Computed values

| Crystal | System | Method | Remark | Result |
|---|---|---|---|---|
| Ir-on-Ir(100) thermal ALD with an Ir(EtCp)(1,5-cyclooctadiene) half-cycle followed by the O<sub>3</sub> half-cycle | doses: 10 Pa for 2 s then 100 Pa for 10 s, with 5 s purges, cod: 1,5-cyclooctadiene | a mean-field microkinetic model on r2SCAN+rVV10//rev-vdW-DF2 (worse than guessing on published processes) | this model missed its lab check; the model has no sink for the precursor's carbon, so any that stays limits growth; no growth of Ir, with solid IrO2 favoured; that may be false, as this functional puts deposition too far uphill | net Ir loading per cycle at T = 100 °C 0.00 atoms/nm²; net Ir loading per cycle at T = 200 °C 0.00 atoms/nm² |
| thermal ALD of IrSi on its own Si-terminated (011) facet (lattice parameters c > a > b) with Ir(acac)(CO)<sub>2</sub> in the first half-cycle and SiH<sub>3</sub>Cl in the second | doses: 10 Pa for 2 s then 100 Pa for 10 s, with 5 s purges, acac: acetylacetonate | a mean-field microkinetic model on r2SCAN+rVV10//rev-vdW-DF2 (worse than guessing on published processes) | this model missed its lab check; growth from the precursor alone may be false; the precursor already loosens a ligand as it lands; the model has no sink for the precursor's carbon, so any that stays limits growth; some by-products' volatility is assumed; saturation is unsure, as dense layers rebuild the surface; self-limited growth, off the film's composition, with solid SiO2 favoured | net Ir loading per cycle at T = 300 °C 0.89 atoms/nm²; net Si loading per cycle at T = 300 °C 1.5 atoms/nm² |